formula	symmetry	system	method	remark	result
monoclinic Ag2CuSn	P21/m	(010) surface, slab thickness = 6.9 Å	DFT-PBE	-	mean density of states in a window of roughly ±0.2 eV centred on EF 0.312 states/eV per atom
tetragonal Nb2Cr2CN	P4mm	-	DFT (LDA)	-	mean density of states in a window of roughly ±0.2 eV centred on EF 0.398 states/eV per atom; arithmetic mean of the Voigt and Reuss shear moduli 177.6 GPa; aggregate Young's modulus Y (VRH) 448.4 GPa; elastic stiffness c11 571.4 GPa; elastic stiffness c12 246.8 GPa; elastic stiffness c13 159.6 GPa
L12 LiAl3	-	(111) surface, slab thickness = 20.9 Å	PBE+D3	-	mean density of states in a window of roughly ±0.2 eV centred on EF 0.388 states/eV per atom
orthorhombic CrTaO4	Cmmm	(100) surface, slab thickness = 6.5 Å	DFT-PBEsol	-	mean density of states in a window of roughly ±0.2 eV centred on EF 0.457 states/eV per atom; spin polarisation in the vicinity of the Fermi level 55.12 %; largest atomic spin magnetic moment 2.014 Bohr magnetons
cubic Nb3W	Fm-3m	(110) surface, slab thickness = 4.6 Å	PW91	-	mean density of states in a window of roughly ±0.2 eV centred on EF 1.394 states/eV per atom
FeCoB2	-	(010) film, about 8 Å thick (on the ordered crystal's own axes), with Ni for the outermost Fe	DFT-PBEsol	-	mean density of states in a window of roughly ±0.2 eV centred on EF 0.662 states/eV per atom; spin polarisation in the vicinity of the Fermi level -11.04 %; largest atomic spin magnetic moment 1.013 Bohr magnetons
trigonal VS2	P-3m1	isolated sheet, layer count 2	DFT-PBEsol	-	mean density of states in a window of roughly ±0.2 eV centred on EF 0.692 states/eV per atom
TiNi2Al	Fm-3m	-	DFT (LDA)	-	mean density of states in a window of roughly ±0.2 eV centred on EF 0.881 states/eV per atom; mean carrier speed at the Fermi energy 3.013 10⁵ m/s
monoclinic Mn2Cu3	C2/m	(100) surface, slab thickness = 11.0 Å	DFT-PBE	-	mean density of states in a window of roughly ±0.2 eV centred on EF 0.776 states/eV per atom; spin polarisation in the vicinity of the Fermi level -38.77 %; largest atomic spin magnetic moment 4.141 Bohr magnetons
GeSi2C2Sn	Imm2	(100) surface, 6.2 Å film	DFT-PBEsol	-	mean density of states in a window of roughly ±0.2 eV centred on EF 0.276 states/eV per atom
Co2Pd	-	(110)-oriented film, approximately 7 Å thick, {100} in cubic notation	rVV10	-	mean density of states in a window of roughly ±0.2 eV centred on EF 1.087 states/eV per atom; spin polarisation in the vicinity of the Fermi level -70.40 %; largest atomic spin magnetic moment 1.887 Bohr magnetons
monoclinic MnFe6	C2/m	(001) surface, slab thickness = 16.9 Å	DFT-PBE	doubtful	mean density of states in a window of roughly ±0.2 eV centred on EF 1.230 states/eV per atom; spin polarisation in the vicinity of the Fermi level -4.03 %; largest atomic spin magnetic moment 2.714 Bohr magnetons
NiPt	-	(110)-oriented film, roughly 8 Å in thickness, a {100} face of the cubic parent, outermost platinum substituted with gold	DFT-PBE	-	mean density of states in a window of roughly ±0.2 eV centred on EF 1.392 states/eV per atom; spin polarisation in the vicinity of the Fermi level -61.85 %; largest atomic spin magnetic moment 0.709 Bohr magnetons
purple plague (AuAl2)	Fm-3m	(110) surface, slab thickness = 6.4 Å	DFT-PBE	doubtful	mean density of states in a window of roughly ±0.2 eV centred on EF 0.409 states/eV per atom
monoclinic AuIn2Sn2	C2/m	-	revPBE	-	mean density of states in a window of roughly ±0.2 eV centred on EF 0.437 states/eV per atom
orthorhombic Al2Cu	Cmcm	(010) surface, slab thickness = 11.7 Å	r2SCAN+D3(BJ)-ATM	doubtful	mean density of states in a window of roughly ±0.2 eV centred on EF 0.364 states/eV per atom